Simulation summary

Crystal & Symmetry & Theory & Shortest center-to-vertex distance in the Zn coordination polyhedron [Å] & Distance from Zn to its farthest first-shell neighbor [Å] \\
\hline
ordered Hg₀.₂₅Zn₀.₅Cd₀.₂₅S₀.₂₅Se₀.₇₅ & Cm & DFT-HSE06 & 2.407 & 2.489 \\